We ran PBEsol on the (010) face of Ti5NbC6 [C2/m] (13.8 Å film) and found that its E_vac − EF is 3.86 eV. We ran r2SCAN on the (110) face of CuAgCa4N2 [Amm2] (4.3 Å film) and found that its E_vac − EF is 3.39 eV.